[r2SCAN + Boltzmann transport with a constant mean free path] PtCaGe2 (space group Immm, #71), crystal structure from r²SCAN, cell edges a, b, c in order of increasing length (remark: this method missed its lab check; the bands' parts of the mean Hall coefficient nearly cancel, so unequal scattering could change even its sign; so anisotropic that a polycrystal's value can lie far from the mean): 1/(e·abs(mean R_H)) at 295 K = 12.0 ×10²² cm⁻³, Hall mobility at 295 K normalized to a 1 nm mean free path = 0.229 cm²/Vs
[r2SCAN + Boltzmann transport with a constant mean free path] NiLuC2 (space group Amm2, #38), crystal structure from r²SCAN, cell edges a, b, c in order of increasing length (remark: this method missed its lab check; the lattice has imaginary phonons at 295 K in one or more functionals; so anisotropic that a polycrystal's value can lie far from the mean): 1/(e·abs(mean R_H)) at 295 K = 0.801 ×10²² cm⁻³, Hall mobility at 295 K normalized to a 1 nm mean free path = 3.70 cm²/Vs
[r2SCAN with spin–orbit coupling + Boltzmann transport with a constant mean free path] Lu5Ge3 (space group P63/mcm, #193), r2SCAN lattice parameters and atomic positions (remark: the same calculation in r2SCAN missed its lab check): 1/(e·abs(mean R_H)) at 295 K = 0.516 ×10²² cm⁻³, Hall mobility at 295 K normalized to a 1 nm mean free path = 3.08 cm²/Vs
[r2SCAN + Boltzmann transport with a constant mean free path] NaCl-type ZrP, r2SCAN lattice parameters and atomic positions (remark: this method missed its lab check): 1/(e·abs(mean R_H)) at 295 K = 3.38 ×10²² cm⁻³, Hall mobility at 295 K normalized to a 1 nm mean free path = 1.95 cm²/Vs